Calculated properties

HSE06 with spin-orbit coupling run on wurtzite ZnS [P6_3mc, hexagonal] finished: calculated bandgap = 3.42 eV [measured: band gap 3.91 eV (2H, 2 K, gap at Gamma)]